DFT results

- Pa-3 PdAs2(111) on a Fm-3m SrF2(111) substrate: r²SCAN+rVV10 shortest nearest-neighbor distance across the interface 2.33 Å, interfacial dipole shift 1.09 eV